First-principles data

| Formula | Symmetry | Functional | Remark | Formation energy [eV per atom] |
|---|---|---|---|---|
| ReMo2S3Se3 | P3m1, no. 156 | SCAN | doubtful: it includes the strain energy of another functional's geometry | -0.59 |